Ti₂CrPt (P4/mmm) was studied in r2SCAN, where its average net Bader charge per Ti atom equals 1.23 e, its average net Bader charge per Cr atom equals -0.77 e and its average net Bader charge per Pt atom equals -1.69 e.